First-principles data

PBE predicts that ordered InP$_{0.625}$As$_{0.375}$ (Pm) has an a of 6.996 angstrom, a lattice parameter b of 8.532 angstrom, a lattice parameter c of 7.386 angstrom, a density of 4.890 g/cc, a mean nearest-neighbor separation of 2.596 angstrom and a conventional unit cell angle β of 90.01 °.
PBE gives Li2TaSbO6 (R-3) an a of 5.214 angstrom, a lattice parameter c of 13.77 angstrom, a density of 6.343 g/cc and a mean nearest-neighbor separation of 1.982 angstrom.
PBE+D3(BJ) gives AgI$_{4}$Sb (P3m1) an a of 4.330 angstrom, a lattice parameter c of 12.37 angstrom, a density of 6.093 g/cc and a mean nearest-neighbor separation of 3.048 angstrom.
PBE+D3(BJ) predicts that AlBN$_{2}$ (P-6m2) has an a of 2.874 angstrom, a density of 2.460 g/cc and a mean nearest-neighbor separation of 1.659 angstrom.